## Ca2Pt3AuSi4 [P-4m2, No. 115]
r2SCAN results
permittivity at 633 nm (ε1): -9.5
permittivity at 633 nm (ε2): 11

## CsBa2PuO6 [P21/c]
r2SCAN results
magnetisation: 0.059 T